{"formula": "Fe-on-Li substitutional defect at the 180° ferroelectric domain wall parallel to (11-20) in R3c LiNbO3", "case": "the Y wall, charge +2, defect at (0.25, 0.25, 0.25) of the non-polar parent's rhombohedral cell, one defect per 82 Å² of wall", "xc": "r²SCAN on r²SCAN+rVV10 geometries", "remark": "not checked against measurements; uncorrected for its images' field, which can attract the wall", "energy barrier for the domain wall to step through the defect in the easier direction [eV]": 0.711, "activation energy of the single wall step that crosses the defect, taken in the harder direction [eV]": 0.786, "overall DW propagation barrier across the defect site (easier direction) [eV]": 0.790, "overall migration barrier of the domain wall past the defect in the harder direction [eV]": 0.819}
{"formula": "amorphous In-Ga-Zn oxide (In:Ga:Zn = 2:1:1)", "case": "O atom (neighbours Ga at 1.88 Å (which has 4 O), Zn at 1.94 Å (4 O), Zn at 2.14 Å (4 O), Zn at 2.20 Å (4 O)), defect-free, quenched sample 4, 1 eV broadening, energy scale calibrated to ZnO's measured peak", "xc": "LAK with a full core hole on r²SCAN geometries", "remark": "not checked against measurements; a learned potential made the glass", "cross section at the 1st of 2 maxima in the O K-edge NEXAFS spectrum [Mb]": 1.06, "maximum cross-section σ_max of O K-edge absorption peak 2 of 2 [Mb]": 0.38}